formula & symmetry & system & functional & remark & (1+/0) level relative to the valence band maximum [eV] & donor ionization energy (1+/0) [eV] \\
\hline
Hf1 O4 Zr1 & Pc & pair made of interstitial hydrogen and a magnesium-on-hafnium substitution, total magnetic moment 0 μB for q = +1 and 1 μB for q = 0 & hybrid DFT (HSE06) & one charge is never the lowest (negative U) & 1.69 & 3.93 \\